low-density amorphous structure of InGaZnO4 at 5.53 grams per cubic centimetre, O atom (neighbours Ga at 1.88 Å (which has 4 O), Zn at 1.96 Å (4 O), In at 2.40 Å (6 O), In at 2.41 Å (6 O)), defect-free, quenched sample 3 | r2SCAN (remark: not checked against measurements; a learned potential made the glass) | initial-state chemical shift of the O 1s binding energy from its mean in the defect-free film -0.09 eV